[HSE06 on r2SCAN geometries] InGaZnO4 (amorphous, quench rate = 270 K/ps), O atom (neighbours Zn at 1.96 Å (which has 4 O), Zn at 1.98 Å (5 O), In at 2.08 Å (4 O), Zn at 2.13 Å (4 O); 3.28 Å from the defect) at an O vacancy (charge +1; the missing O was bonded to 2 In and 1 Ga; nearest metals In at 1.1 Å, In at 2.4 Å, Ga at 2.9 Å, Ga at 3.3 Å and Zn at 3.7 Å) (remark: not checked against measurements; a learned potential made the glass; the structure isn't a minimum in HSE06; this form is never the stable one in HSE06): Fermi contact coupling A_iso of ¹⁷O = -51.8 MHz, smallest-magnitude principal component of the oxygen-17 hyperfine interaction = -38.5 MHz, ¹⁷O hyperfine coupling Ayy (intermediate-magnitude principal value) = -38.8 MHz, ¹⁷O hyperfine principal value (largest in magnitude) = -78.1 MHz
[HSE06 on r2SCAN geometries] amorphous Ga-Zn-O with Ga:Zn = 1:1, O atom (neighbours Ga at 1.88 Å (which has 3 O), Ga at 1.91 Å (4 O), Zn at 2.11 Å (4 O); 2.83 Å from the defect) at an O vacancy holding one H (charge 0; as H on metal; the missing O was bonded to 1 Ga and 3 Zn; nearest metals Zn at 2.0 Å, Zn at 2.0 Å, Ga at 2.0 Å, Zn at 2.1 Å and Zn at 3.6 Å) (remark: not checked against measurements; a learned potential made the glass; this form is never the stable one in HSE06): Fermi contact coupling A_iso of ¹⁷O = -101 MHz, smallest-magnitude principal component of the oxygen-17 hyperfine interaction = -83.0 MHz, ¹⁷O hyperfine coupling Ayy (intermediate-magnitude principal value) = -83.0 MHz, ¹⁷O hyperfine principal value (largest in magnitude) = -135 MHz
[HSE06 on r2SCAN geometries] amorphous In-Zn oxide (In:Zn = 1:3), O atom (neighbours Zn at 1.94 Å (which has 4 O), Zn at 2.05 Å (4 O), Zn at 2.07 Å (4 O), In at 2.30 Å (5 O); 2.68 Å from the defect) at an O vacancy (charge +1; the missing O was bonded to 2 In and 2 Zn; nearest metals Zn at 1.8 Å, Zn at 2.3 Å, In at 2.4 Å, In at 2.6 Å and Zn at 2.8 Å) (remark: not checked against measurements; a learned potential made the glass; it may ionize in a larger cell; this form is never the stable one in HSE06): Fermi contact coupling A_iso of ¹⁷O = -78.0 MHz, smallest-magnitude principal component of the oxygen-17 hyperfine interaction = -72.1 MHz, ¹⁷O hyperfine coupling Ayy (intermediate-magnitude principal value) = -72.4 MHz, ¹⁷O hyperfine principal value (largest in magnitude) = -89.4 MHz
[HSE06 on r2SCAN geometries] amorphous InGaZnO_x (In/Ga/Zn molar ratio 5/1/6), O atom (neighbours Zn at 1.97 Å (which has 3 O), Zn at 1.99 Å (4 O), Zn at 2.00 Å (4 O), In at 2.33 Å (6 O); 2.31 Å from the defect) at an O vacancy (charge +1; the missing O was bonded to 4 Zn; nearest metals Zn at 1.8 Å, Zn at 1.8 Å, Zn at 1.9 Å, Zn at 2.1 Å and Ga at 3.4 Å) (remark: not checked against measurements; a learned potential made the glass; it may ionize in a larger cell; this form is never the stable one in HSE06): Fermi contact coupling A_iso of ¹⁷O = -50.0 MHz, smallest-magnitude principal component of the oxygen-17 hyperfine interaction = -42.5 MHz, ¹⁷O hyperfine coupling Ayy (intermediate-magnitude principal value) = -42.7 MHz, ¹⁷O hyperfine principal value (largest in magnitude) = -64.8 MHz
[HSE06 on r2SCAN geometries] amorphous InGaZnO_x (In/Ga/Zn molar ratio 3/1/1), O atom (neighbours In at 2.12 Å (which has 5 O), In at 2.21 Å (4 O), In at 2.23 Å (6 O), In at 2.24 Å (6 O); 2.43 Å from the defect) at an O vacancy holding one H (charge 0; as H on metal; the missing O was bonded to 2 In, 1 Ga and 1 Zn; nearest metals In at 2.0 Å, In at 2.1 Å, In at 2.5 Å, Zn at 2.6 Å and Ga at 3.2 Å) (remark: not checked against measurements; a learned potential made the glass; this form is never the stable one in HSE06): Fermi contact coupling A_iso of ¹⁷O = -61.3 MHz, smallest-magnitude principal component of the oxygen-17 hyperfine interaction = -48.0 MHz, ¹⁷O hyperfine coupling Ayy (intermediate-magnitude principal value) = -48.1 MHz, ¹⁷O hyperfine principal value (largest in magnitude) = -87.8 MHz
[LAK on r2SCAN geometries] amorphous Ga-Zn-O with Ga:Zn = 2:1, O atom (neighbours Ga at 1.80 Å (which has 4 O), Zn at 1.92 Å (4 O), Zn at 1.97 Å (5 O); H at 2.25 Å; 2.24 Å from the defect) at an O vacancy holding two H (charge +1; as two H on metals; the missing O was bonded to 2 Ga and 2 Zn; nearest metals Ga at 2.2 Å, Zn at 2.4 Å, Ga at 2.4 Å, Zn at 2.6 Å and Ga at 3.6 Å) (remark: a learned potential made the glass; this form is never the stable one in HSE06): Fermi contact coupling A_iso of ¹⁷O = -44.9 MHz, smallest-magnitude principal component of the oxygen-17 hyperfine interaction = -26.0 MHz, ¹⁷O hyperfine coupling Ayy (intermediate-magnitude principal value) = -26.3 MHz, ¹⁷O hyperfine principal value (largest in magnitude) = -82.6 MHz
[DFT (r2SCAN)] amorphous InGaZnO_x (In/Ga/Zn molar ratio 1/3/6), O atom (neighbours Ga at 1.81 Å (which has 3 O), Ga at 1.86 Å (5 O), Zn at 2.00 Å (4 O); 3.15 Å from the defect) at an O vacancy (charge +1; the missing O was bonded to 2 Ga and 1 Zn; nearest metals Ga at 1.6 Å, Ga at 1.8 Å, Zn at 2.5 Å, Ga at 3.4 Å and Zn at 3.5 Å) (remark: not checked against measurements; a learned potential made the glass; this form is never the stable one in HSE06): Fermi contact coupling A_iso of ¹⁷O = -16.0 MHz, smallest-magnitude principal component of the oxygen-17 hyperfine interaction = -3.2 MHz, ¹⁷O hyperfine coupling Ayy (intermediate-magnitude principal value) = -3.3 MHz, ¹⁷O hyperfine principal value (largest in magnitude) = -41.4 MHz
[DFT (r2SCAN)] amorphous InGaZnO_x (In/Ga/Zn molar ratio 1/1/4), O atom (neighbours Ga at 1.85 Å (which has 4 O), Zn at 1.93 Å (4 O), Zn at 1.95 Å (3 O); 3.22 Å from the defect) at an O vacancy (charge +1; the missing O was bonded to 4 Zn; nearest metals Zn at 1.8 Å, Zn at 1.9 Å, Zn at 2.0 Å, Zn at 2.3 Å and Ga at 3.5 Å) (remark: not checked against measurements; a learned potential made the glass; this form is never the stable one in HSE06): Fermi contact coupling A_iso of ¹⁷O = -15.2 MHz, smallest-magnitude principal component of the oxygen-17 hyperfine interaction = -5.5 MHz, ¹⁷O hyperfine coupling Ayy (intermediate-magnitude principal value) = -5.7 MHz, ¹⁷O hyperfine principal value (largest in magnitude) = -34.5 MHz
[LAK on r2SCAN geometries] amorphous In-Ga-Zn oxide (In:Ga:Zn = 1:2:1), O atom (neighbours Ga at 1.83 Å (which has 3 O), Zn at 1.88 Å (4 O), In at 2.08 Å (5 O); 3.28 Å from the defect) at an O vacancy (charge +1; the missing O was bonded to 2 Ga and 1 Zn; nearest metals Zn at 1.8 Å, Ga at 1.9 Å, Ga at 2.3 Å, Ga at 2.9 Å and Ga at 3.6 Å) (remark: not checked against measurements; a learned potential made the glass; this form is never the stable one in HSE06): Fermi contact coupling A_iso of ¹⁷O = -61.5 MHz, smallest-magnitude principal component of the oxygen-17 hyperfine interaction = -52.5 MHz, ¹⁷O hyperfine coupling Ayy (intermediate-magnitude principal value) = -52.8 MHz, ¹⁷O hyperfine principal value (largest in magnitude) = -79.2 MHz